{"compound": "In3GaSe3S", "space_group": "P3m1", "system": "-0.5% biaxial strain in the (0001) plane", "method": "PBE0@PBE", "calculated minimum vertical band gap [eV]": 1.826}
{"compound": "CaBe2CS", "space_group": "P3m1", "system": "(0001) biaxial strain, ε∥ = +3.6%, ε⊥ = 0", "method": "SevenNet-l3i5 (machine-learned potential)", "softest optical mode frequency at q = 0 (negative if unstable) [cm⁻¹]": 151.8}